DFT results

crystal, space group, theory, remark, result
rhombohedral GeSb2Te4(0001) with an orthorhombic RuSb2(010) overlayer, -, r²SCAN+rVV10, -, separation work 0.329 J/m²; closest atomic contact across the interface 3.16 Å; interfacial dipole energy 0.171 eV
ZrC(001) covered by Al3Sc(111), -, r²SCAN+rVV10, -, ideal work of separation (W_sep) 2.09 J/m²; work of adhesion Wad (at most 2γ_metal) 2.09 J/m²; contact angle 67.0 degrees; interface spacing 2.44 Å
rhombohedral Ba3W2O9(11-20) with a Fe2P-type Pd2Si(11-21) overlayer, -, r²SCAN+rVV10, this method failed a lab check: work of separation, separation work 0.795 J/m²
Ti3SnO8, "Cmmm, No. 65", r2SCAN, -, B0 228 GPa
monoclinic Al2O3(100) with a NaCl-type InTe(100) overlayer, -, r²SCAN+rVV10, -, closest atomic contact across the interface 3.35 Å; interfacial dipole energy 0.0386 eV
cubic CaS(100) with a rhombohedral Bi(0001) overlayer, -, r²SCAN+rVV10, this method failed a lab check: work of separation, separation work 0.356 J/m²
P3121 Te(10-10) on Pm-3m KHgF3(100), -, r²SCAN+rVV10, -, separation work 0.769 J/m²; closest atomic contact across the interface 2.10 Å; interfacial dipole energy -0.541 eV
Fm-3m Na2Te(111) on R-3m YOF(0001), -, r²SCAN+rVV10, -, separation work 0.256 J/m²; closest atomic contact across the interface 2.32 Å; interfacial dipole energy -0.0693 eV
t-ZrO2(101) with a hexagonal NbSi2(10-10) overlayer, -, r²SCAN+rVV10, this method failed a lab check: work of separation, separation work 1.62 J/m²
Pm-3m YB6(111) on Im-3m Mo(111), -, r²SCAN+rVV10, -, separation work 3.24 J/m²; closest atomic contact across the interface 2.06 Å; contact potential difference (CPD) 0.0787 eV
Sb2Te3/MoS2 vdW heterojunction, -, r²SCAN+rVV10, -, E_bind 16.0 meV/Å²; interlayer separation 3.50 Å; interface dipole potential step -0.124 eV
"Fm-3m Al(100) on R-3m Ca2PI(10-14), fit 4", -, r²SCAN+rVV10, -, closest atomic contact across the interface 2.37 Å; interfacial dipole energy 1.14 eV
"C2/c SrGeO3(100) on Pnma MoO3(100), fit 2", -, r²SCAN+rVV10, -, separation work 0.254 J/m²; closest atomic contact across the interface 2.59 Å; interfacial dipole energy -0.778 eV
rhombohedral LaAlO3(11-20) with a tetragonal NbAs(103) overlayer, -, r²SCAN+rVV10, this method failed a lab check: work of separation, separation work 0.871 J/m²
"SrTiO3/SrSnO3 heterostructure, pseudomorphic on LaAl0.25Sc0.75O3(001)", -, a dielectric-dependent hybrid+SOC, -, valence band offset ΔEv (positive if lower in the second layer) 1.03 eV; calculated band gap of the first layer 3.37 eV; calculated band gap of the second layer 4.54 eV
HfS2 on MoTe2, -, r²SCAN+rVV10 with HSE06 band edges, this method failed a lab check: barrier for holes, valence band offset ΔEv (positive if lower in the top layer) 1.68 eV